At the r2SCAN level, Bi3Sr in Pm-3m shows a shear elastic modulus of 13 GPa and a modulus of elasticity of 36 GPa.
At the r2SCAN level, VTiCrTe4 in Cm (remark: without scattering by electrons or spins) shows a κ_lat along the a axis at room temperature from the phonon Boltzmann equation in r2SCAN of 1.84 W/mK, a κ_lat,b (300 K, BTE, r2SCAN) of 2.15 W/mK, a r2SCAN BTE lattice thermal conductivity along c at room temperature of 1.80 W/mK, an isotopically pure average lattice thermal conductivity at room temperature (r2SCAN, BTE) of 2.02 W/mK and a highest principal lattice thermal conductivity (LTC) at room temperature from an r2SCAN phonon BTE calculation of 2.15 W/mK.
At the r2SCAN level, Hf3Tc2In in P4/mmm shows a mass per unit volume of 12.50 g/cm^3, a signed distance to the hull of all other phases (positive above) of -26 meV per atom and an electronic DOS g(E_F) of 0.45 per eV per atom.
According to r²SCAN+rVV10, AlSbO3 in R-3 has a mass per unit volume of 4.70 g/cm^3, a signed distance to the hull of all other phases (positive above) of 1 meV per atom and a cohesive energy of 5.43 eV/atom.
At the HSE06, on the structure from r²SCAN, of the electrons alone, at long wavelengths level, Li2CdGeO4 in Pmn21 shows a HSE06 refractive index of 1.769 and a HSE06-calculated refractive-index anisotropy Δn of 0.068.
At the r2SCAN level, the (110) AlFeMn surface in P4/nmm shows a surface energy γ of 1.71 J m⁻².
At the r2SCAN level, TaZr3C3N in R3m shows a phonon-limited resistivity at room temperature along the most conductive direction (r2SCAN) of 24.79 uOhm cm, a ρ_max/ρ_min over crystal directions in r2SCAN of 1.07, a ρ_ph(77 K) from Ziman's resistivity formula of 2.47 uOhm cm, a r2SCAN relative temperature coefficient of the electron-phonon resistivity, d(ln ρ)/dT, at room temperature of 0.453 % per K, an electron transport lifetime τ_tr at room temperature (Drude model, r2SCAN) of 8.2 fs and an unscreened plasma frequency ω_p from the r²SCAN functional of 4.85 eV.
At the r²SCAN, with independent particles level, orthorhombic NiLuO3 (gap: own, wavelength: 365, period: 100, width: 30, height: 150) shows a film RI at 365 nm of 1.80 and an optical constant k of the film at 365 nm of 0.90.
At the HSE06 level, wurtzite MgSe in P63mc shows a lattice thermal conductivity along the most conductive direction at room temperature from the Boltzmann transport equation with HSE06 of 26.36 W/mK.
At the r²SCAN+U level, brannerite-type V2MgO6 shows a shear elastic modulus of 40 GPa and a modulus of elasticity of 98 GPa.
According to r²SCAN, for the best-conducting or the mean polarisation, Ho4Mn3RuSi4 in Pm (wavelength: 555, thickness: 200) (remark: above a zero of ε1 at 0.35 eV that is too damped to count) has a lowest plasmon energy for the electric field along the most conductive direction or averaged over directions of 16.31 eV.
According to Boltzmann equation in PET-MAD, on a structure that the potential relaxed and DFT didn't, TaLuO4 in P2/c (temperature: 300) has a ratio of coherences' conductivity κ_C to total lattice thermal conductivity at room temperature (Boltzmann equation, machine-learned force field) of 5.97 %, a relative contribution of four-phonon processes to the scattering of heat-carrying modes at room temperature, from the Boltzmann transport equation with a machine-learned potential of 3.3 %, a mean free path above which phonons carry half of the heat at room temperature (Boltzmann transport, machine-learned potential) of 16.4 nm, an a-axis lattice thermal conductivity at room temperature (BTE, machine-learned potential) of 6.34 W/mK, a MLIP-based phonon thermal conductivity in the b direction at room temperature from Boltzmann transport theory of 3.43 W/mK and a κ_L along c at room temperature (MLIP-BTE) of 6.43 W/mK.
According to r2SCAN, La2S3 in P21/m has a shear elastic modulus of 24 GPa and a modulus of elasticity of 64 GPa.
At the r2SCAN level, Ga4PtCa in Cmcm shows a magnetic moment per atom of 0.00 μB/atom.
At the r²SCAN+rVV10 level, Sr3BiN in Pm-3m shows a shear elastic modulus of 42 GPa and a modulus of elasticity of 97 GPa.
According to r²SCAN+rVV10, L10 PtPd has a formation energy per atom of -0.03 eV/atom.